Pd$_{2}$Si in P31m, Zn$_\text{Si}$ defect (site 2 of 2), 1 out of 9 by r2SCAN (remark: doubtful) -> substitution energy E$_{sub}$ 1.2 eV
monoclinic K$_{2}$SnCl$_{6}$, Na$_\text{K}$ defect, 1 out of 8 by r2SCAN+D3(BJ) (remark: doubtful: it includes the strain energy of another functional's geometry) -> substitution energy E$_{sub}$ 0.8 eV
TaNbO5 in Pm, W substituting for Nb, 1 in 4 by optB88-vdW (remark: doubtful: it includes the strain energy of another functional's geometry) -> substitution energy E$_{sub}$ 2.2 eV
LaYAl$_{2}$O$_{6}$ in R32, Ba$_\text{La}$ defect, 1 out of 4 by SevenNet-l3i5 (machine-learned potential) -> substitution energy E$_{sub}$ 4.4 eV
PtNiSi in Imm2, Co$_\text{Ni}$ defect, +3% biaxial strain in the (110) plane, 1/8 doping by PBEsol -> substitution energy E$_{sub}$ 0.1 eV
Co3PtSi4 in R3, Zn substituting for Co, 1 in 12 by MACE-MPA-0 (machine-learned potential) -> substitution energy E$_{sub}$ 2.2 eV
W$_{2}$S$_{3}$Se in P3m1, As$_\text{Se}$ defect, 1 out of 4 by LDA (remark: doubtful: it includes the strain energy of another functional's geometry) -> substitution energy E$_{sub}$ 1.6 eV
purple plague (AuAl$_{2}$), Zn$_\text{Au}$ defect, 1 out of 16 by SevenNet-0 (machine-learned potential) -> substitution energy E$_{sub}$ 1.3 eV
AuBr in Fddd, S substituting for Br, under +2% of biaxial strain in the (110) plane, 1 in 16 by r2SCAN (remark: doubtful: it includes the strain energy of another functional's geometry) -> substitution energy E$_{sub}$ 0.9 eV
TiIr$_{2}$NbO$_{8}$ in Cmmm, N$_\text{O}$ defect (next to 2 Ir and 1 Ti), 1 out of 16 by r2SCAN -> substitution energy E$_{sub}$ 2.7 eV
CaF2 in Fm-3m, Se substituting for F, 1 in 16 by LDA (remark: doubtful: it includes the strain energy of another functional's geometry) -> substitution energy E$_{sub}$ 9.0 eV
WS$_{2}$ in P6$_{3}$/mmc, Cl$_\text{S}$ defect, 1 out of 16 by PET-OMAD-S+D3(BJ) (machine-learned potential) -> substitution energy E$_{sub}$ 1.0 eV
GaAl5As4Sb2 in P1, Ge substituting for Al (site 3 of 5), 1 in 10 by PBEsol -> substitution energy E$_{sub}$ 1.4 eV
W$_{2}$SSe$_{3}$ in P3m1, Mo$_\text{W}$ defect (next to 3 S and 3 Se), 1 out of 8 by PBE+D3(BJ) -> substitution energy E$_{sub}$ -0.3 eV
In$_{2}$Al$_{3}$As$_{5}$ in Cm, Sn$_\text{As}$ defect (site 2 of 3), 1 out of 15 by SCAN (remark: doubtful: it includes the strain energy of another functional's geometry) -> substitution energy E$_{sub}$ 2.0 eV
ScInN$_{2}$ in P$\bar{3}$m1, Sn$_\text{In}$ defect (site 2 of 2), 1 out of 9 by PET-OMat-S (machine-learned potential) -> substitution energy E$_{sub}$ 0.1 eV
Hf$_{2}$PtNiGe$_{2}$ in P$\bar{4}$m2, Au$_\text{Ni}$ defect, 1 out of 4 by SevenNet-0 (machine-learned potential) -> substitution energy E$_{sub}$ 0.9 eV
InGaAlP$_{3}$ in P3m1, Cd$_\text{Ga}$ defect (site 1 of 2), 1 out of 6 by r2SCAN+rVV10 (remark: doubtful: it includes the strain energy of another functional's geometry) -> substitution energy E$_{sub}$ 1.4 eV
GeSi$_{3}$O$_{8}$ in Cmmm, N$_\text{O}$ defect (site 3 of 3), 1 out of 32 by SevenNet-0 (machine-learned potential) -> substitution energy E$_{sub}$ 4.8 eV
PtPdSi in I$\bar{4}$m2, Ag$_\text{Pt}$ defect, 1 out of 8 by PBEsol (remark: doubtful) -> substitution energy E$_{sub}$ 1.7 eV
Sn2Ge3Si3 in P3m1, Ga substituting for Ge (site 3 of 3), 1 in 12 by PBEsol -> substitution energy E$_{sub}$ 0.1 eV
Y$_{2}$ScInN$_{4}$ in C2/m, Mg$_\text{In}$ defect, 1 out of 4 by PBE (remark: doubtful: it includes the strain energy of another functional's geometry) -> substitution energy E$_{sub}$ -1.0 eV
HgZn$_{5}$SeTe$_{5}$ in P3m1, Cu$_\text{Zn}$ defect (site 2 of 5), 1 out of 15 by RPBE (remark: doubtful: it includes the strain energy of another functional's geometry) -> substitution energy E$_{sub}$ 1.5 eV
SiGe in R$\bar{3}$m, P$_\text{Ge}$ defect (next to 4 Ge), 1 out of 16 by PBEsol -> substitution energy E$_{sub}$ 0.3 eV
Ga$_{4}$Te$_{3}$Se in P$\bar{3}$m1, Bi$_\text{Te}$ defect (site 3 of 3), 1 out of 18 by PBE+D3 (remark: doubtful: it includes the strain energy of another functional's geometry) -> substitution energy E$_{sub}$ 1.2 eV
Pt3NiAl6 in P3m1, Cu substituting for Pt (site 2 of 3), 1 in 9 by MACE-MPA-0 (machine-learned potential) -> substitution energy E$_{sub}$ 1.9 eV
SnSi3 in P-4m2, Bi substituting for Sn, 1 in 8 by LDA (remark: doubtful: it includes the strain energy of another functional's geometry) -> substitution energy E$_{sub}$ 1.1 eV
delafossite CuInO2 in R-3m, Hg substituting for In, 1 in 7 by r2SCAN -> substitution energy E$_{sub}$ 3.9 eV
Na$_{4}$HgP$_{2}$ in R$\bar{3}$m, As$_\text{P}$ defect, 1 out of 8 by PET-OMat-S (machine-learned potential) -> substitution energy E$_{sub}$ -0.1 eV
Ge$_{3}$Si$_{3}$N$_{8}$ in Pm, O$_\text{N}$ defect (site 3 of 8), 1 out of 16 by SevenNet-0+D3(BJ) (machine-learned potential) -> substitution energy E$_{sub}$ -1.1 eV
Ga2AlAsSb2 in P3m1, Cd substituting for Al, 1 in 4 by PBEsol -> substitution energy E$_{sub}$ 0.8 eV
In$_{2}$GaP$_{3}$ in P3m1, Ge$_\text{In}$ defect (site 2 of 2), 1 out of 8 by PBEsol -> substitution energy E$_{sub}$ 0.9 eV